crystal & symmetry & method & remark & electron mean free path at 295 K, as ρλ over the phonon-limited resistivity, xx, along a [nm] & effective electron mean free path at 295 K, ρλ divided by phonon-limited ρ, along b (yy) [nm] & phonon-limited electron mean free path along zz at 295 K, estimated as ρλ/ρ [nm] & ⟨λ⟩_xx at 295 K, current-weighted, along the a axis [nm] & current-weighted mean free path λyy at 295 K (along b) [nm] & ⟨λ⟩_zz at 295 K, current-weighted [nm] \\
\hline
Ni3Sn4 & C2/m & RPBE + Boltzmann transport & the same calculation in r2SCAN missed its lab check & 9.14 & 9.73 & 9.19 & 10.0 & 10.7 & 9.94 \\